| Formula | Symmetry | System | Theory | Remark | Result |
|---|---|---|---|---|---|
| tetragonal Ti2Te | I4/mmm, No. 139 | neutral missing Te atom, cell size N_atoms = 27 | r2SCAN+SOC | - | D(E) averaged from about 0.4 eV below to about 0.4 eV above EF 1.013 states/eV per atom |
| cubic Ca3Ru4Ge4 | I-43m, No. 217 | - | DFT (r2SCAN) | - | lattice constant a 7.559 Å |
| A15 Nb3Pt | Pm-3n, No. 223 | - | vdW-DF-cx | - | D(E) averaged from about 0.4 eV below to about 0.4 eV above EF 1.119 states/eV per atom |
| monoclinic Bi3AsS3 | P21/m, No. 11 | (010) slab, 8.2 Å thick | DFT (r2SCAN) | - | ionization energy 5.11 eV |
| Sc6InAl5 | Immm | neutral In-on-Al antisite (site 1 of 3), 24-atom cell | DFT-LDA | - | D(E) averaged from about 0.4 eV below to about 0.4 eV above EF 0.592 states/eV per atom |
| orthorhombic Ag2CrGaF8 | Cmmm, No. 65 | (010) slab, 7.6 Å thick | r2SCAN+rVV10 | - | E_vac − E_CBM 4.53 eV |
| low quartz (SiO2) | - | Yb incorporated on the Si sublattice, substitution level 1/9 | DFT (PBEsol) | - | net spin magnetization integrated over the cell 2 μ_B; largest on-site spin moment 0.964 μ_B |
| orthorhombic MgSeO3 | Pnma, No. 62 | (100) slab, 11.8 Å thick | DFT (PBEsol) | - | computed smallest valence-to-conduction band gap at the same k-point 3.260 eV |
| Na2InRhO4 | P2/m | Mg substituting for Na (site 1 of 2), 1 in 8 | r2SCAN+rVV10 | - | energy of substitution -0.43 eV |
| orthorhombic MnRh6Al5 | Cmmm, No. 65 | - | hybrid DFT (HSE06) | - | computed electronic band gap 0.00 eV |
| monoclinic Mg8In3 | C2/m, No. 12 | (001) slab, 11.1 Å thick | DFT-LDA | - | D(E) averaged from about 0.2 eV below to about 0.2 eV above EF 0.507 states/eV per atom |
| Ca2Cu3Zn | P63/mmc | (10-10) surface, 13.8 Å film | r2SCAN+rVV10 | - | D(E) averaged from about 0.2 eV below to about 0.2 eV above EF 0.536 states/eV per atom |
| ordered In0.75Ga0.25Te0.125Se0.875 | - | neutral missing In atom (site 3 of 6) in a sheet, cell size N_atoms = 32 | hybrid DFT (HSE06) | doubtful: the k-mesh, or the interpolation on it, may be too coarse | net spin magnetization integrated over the cell 0.000 μ_B; largest on-site spin moment 0.000 μ_B |
| α-quartz GeO2 | - | Na incorporated on the Ge sublattice, substitution level 1/9 | DFT (PBEsol) | - | net spin magnetization integrated over the cell 1 μ_B; largest on-site spin moment 0.631 μ_B |
| tetragonal Ba2Lu2O5 | P4/mmm, No. 123 | - | ωB97X | - | computed maximum gap around the Fermi energy 8.238 eV; computed electronic gap between occupied and empty levels 8.238 eV |
| TlPbBr3 | Cmcm | (110) surface, 12.4 Å film | r2SCAN+rVV10 | doubtful: it includes the strain energy of another functional's geometry | specific surface energy 0.28 J m⁻² |
| zircon-type LuVO4 | I41/amd, No. 141 | Yb incorporated on the Lu sublattice, substitution level 1/6 | PBEsol+SOC | 4f moments left out | net spin magnetization integrated over the cell 0.001 μ_B; largest on-site spin moment 0.000 μ_B |
| rhombohedral LiLa2FeO6 | R-3, No. 148 | In incorporated on the Li sublattice, substitution level 1/4 | mBEEF | not the ground state; doubtful: it includes the strain energy of another functional's geometry | energy of substitution 0.91 eV |
| Pd4Al | P213 | (001) surface, 6.6 Å film | DFT (PBEsol) | - | specific surface energy 1.85 J m⁻² |
| cubic Pd7Au | Fm-3m, No. 225 | Co incorporated on the Pd sublattice (next to 2 Au and 10 Pd), 14.3% Co doping | DFT (PBEsol) | - | D(E) averaged from about 0.4 eV below to about 0.4 eV above EF 1.384 states/eV per atom; largest on-site spin moment 2.172 μ_B |
| RhCu7 | Fm-3m | neutral N interstitial, 32-atom cell | DFT (r2SCAN) | - | D(E) averaged from about 0.4 eV below to about 0.4 eV above EF 0.363 states/eV per atom |
| monoclinic Sc6Te5 | C2/m, No. 12 | - | DFT (r2SCAN) | - | volume 25.9 Å³/atom |
| hexagonal MgNi | P63/mmc, No. 194 | neutral Mg-on-Ni antisite, cell size N_atoms = 36 | hybrid DFT (HSE06) | - | D(E) averaged from about 0.4 eV below to about 0.4 eV above EF 0.427 states/eV per atom |
| tetragonal ordered Cd0.5Zn0.5Si0.5Ge0.5As2 | I-4, No. 82 | - | DFT (r2SCAN) | - | lattice constant a 5.780 Å; c-axis length 11.14 Å |
| tetragonal Nb8Mn | I4/mmm, No. 139 | (100) slab, 9.7 Å thick | hybrid DFT (HSE06) | - | D(E) averaged from about 0.2 eV below to about 0.2 eV above EF 0.756 states/eV per atom |
| tetragonal PdIn2 | I4/mcm, No. 140 | neutral interstitial Pd, supercell of 24 atoms, under indium-rich conditions | DFT (PBEsol) | - | defect formation energy 1.79 eV |
| orthorhombic Ag2GeSSe2 | Cmc21, No. 36 | Sb incorporated on the Ge sublattice, substitution level 1/6 | DFT (PBEsol) | - | energy of substitution 0.63 eV |
| trigonal BaCu2Se2 | P-3m1, No. 164 | (11-20) slab, 8.3 Å thick | DFT (PBEsol) | - | specific surface energy 0.34 J m⁻² |
| monoclinic AlBN2 | Pc, No. 7 | - | hybrid DFT (HSE06) | - | minimum nearest-neighbour distance 1.455 Å |
| rhombohedral Sc4IrCu2In | R-3m, No. 166 | - | PET-OMat-S (machine-learned potential) | - | volume 18.5 Å³/atom |
| orthorhombic Ca2Ag4Zn3Al | C222, No. 21 | Ga incorporated on the Zn sublattice (8-fold site), substitution level 1/9 | PET-OMat-S (machine-learned potential) | - | energy of substitution -0.12 eV |
| triclinic Ir4P5N3 | P1, No. 1 | - | TPSS | - | computed electronic band gap 0.27 eV |